Computed values

| Formula | Symmetry | System | Theory | Remark | Result |
|---|---|---|---|---|---|
| ZrCoH3 | Cmcm | - | GGA-PBEsol | - | density of states within about 0.2 eV of the Fermi level 0.492 states/eV per atom |
| fluorite-type CoSi2(111) surface | - | 9.2 Å film | GGA-PBE | - | density of states within about 0.2 eV of the Fermi level 0.694 states/eV per atom |
| CoNiSi4(001) surface | C2/m, #12 | 12.9 Å film | GGA-PBE | - | density of states within about 0.2 eV of the Fermi level 0.365 states/eV per atom |
| MgCuAl2 | - | (001) film, about 7 Å thick | LDA | - | density of states within about 0.2 eV of the Fermi level 0.475 states/eV per atom |
| ScAu2In | - | (110)-cut slab, about 7 Å thick | LDA | doubtful | density of states within about 0.2 eV of the Fermi level 0.652 states/eV per atom |
| Rh | Fm-3m, #225 | - | GGA-PBE | - | density of states within about 0.2 eV of the Fermi level 1.358 states/eV per atom; mean Fermi velocity 5.904 10⁵ m/s |
| NaCd | Pmmn, #59 | - | LDA | - | density of states within about 0.2 eV of the Fermi level 0.360 states/eV per atom |
| CuSnO2 | P4mm, #99 | free-standing 2D crystal, 3 layers | rev-vdW-DF2 | doubtful | density of states within about 0.2 eV of the Fermi level 0.296 states/eV per atom |
| ordered Mg1.5Zn0.5In(010) surface | P-62m, #189 | 14.9 Å film | GGA-PBE | - | density of states within about 0.2 eV of the Fermi level 0.405 states/eV per atom |
| ordered Si2.5Ge1.5C(100) surface | I-4m2, #119 | 3.6 Å film | GGA-PBEsol | - | density of states within about 0.2 eV of the Fermi level 0.193 states/eV per atom |
| β-tin Si | - | - | r²SCAN | - | density of states within about 0.2 eV of the Fermi level 0.332 states/eV per atom; mean Fermi velocity 13.04 10⁵ m/s |
| TiNbO4 | - | (010) film, about 10 Å thick ({110} on the underlying tetragonal axes), with Se for the outermost O | r²SCAN | - | density of states within about 0.2 eV of the Fermi level 0.631 states/eV per atom |
| VW3(010) surface | Cmmm, #65 | 11.1 Å film | LDA | - | density of states within about 0.2 eV of the Fermi level 0.789 states/eV per atom |
| PtCu3(111) surface | Pm-3m, #221 | 8.6 Å film | GGA-PBEsol | - | density of states within about 0.2 eV of the Fermi level 0.386 states/eV per atom |
| CoNiB2 | P21/m | - | GGA-PBEsol | - | density of states within about 0.2 eV of the Fermi level 0.467 states/eV per atom |
| TiCrH(110) surface | Amm2, #38 | 7.5 Å film | GGA-PBEsol | doubtful | density of states within about 0.2 eV of the Fermi level 0.859 states/eV per atom |
| CoPtSi4 | R-3m, #166 | - | r2SCAN+rVV10 | - | density of states within about 0.2 eV of the Fermi level 0.176 states/eV per atom |
| Co2CSe | Pmn2_1, #31 | - | SCAN | - | density of states within about 0.2 eV of the Fermi level 0.646 states/eV per atom |
| MnCoAl2(110) surface | P4/mmm, #123 | 4.0 Å film | GGA-PBEsol | - | density of states within about 0.2 eV of the Fermi level 0.932 states/eV per atom; spin polarisation near the Fermi level -15.66 %; largest spin moment on one atom 2.838 μB |
| RuMo(11-20) surface | R-3m, #166 | 5.5 Å film | GGA-PBEsol | - | density of states within about 0.2 eV of the Fermi level 1.318 states/eV per atom |
| CoAl | - | (001)-cut slab, about 12 Å thick (on the ordered crystal's own axes), with Ag for the outermost Al | RPBE | - | density of states within about 0.2 eV of the Fermi level 0.906 states/eV per atom; spin polarisation near the Fermi level -48.47 %; largest spin moment on one atom 1.403 μB |
| Mg2Ag5(001) surface | C2/m, #12 | 6.6 Å film | GGA-PBE | - | density of states within about 0.2 eV of the Fermi level 0.334 states/eV per atom |
| Au3In(100) surface | Pmmn, #59 | 7.1 Å film | PBE+D3(BJ) | - | density of states within about 0.2 eV of the Fermi level 0.390 states/eV per atom |
| Ru2PtNi(010) surface | C2/m, #12 | 6.7 Å film | GGA-PBE | - | density of states within about 0.2 eV of the Fermi level 1.787 states/eV per atom |